Computed values

[r2SCAN+rVV10] TiSi2(010) [Fddd]/orthorhombic BeO2H2(001) stack, fit 3 (remark: this method failed a lab check: work of separation): work of separation = 0.943 J/m²
[r2SCAN+rVV10] cubic NdN(100)/cubic GeTe(100) stack: work of separation = 0.927 J/m², shortest distance across = 1.86 Å, interface dipole = -1.40 eV
[r2SCAN+rVV10] cubic AlAs(110)/tetragonal InGaAs2(112) [zincblende (110)] stack: work of separation = 1.71 J/m², shortest distance across = 2.45 Å, interface dipole = 0.0431 eV
[r2SCAN+rVV10] Fd-3m Ge(100) on P63/mmc BN(0001), fit 2: work of separation = 0.239 J/m², shortest distance across = 3.24 Å, interface dipole = 0.277 eV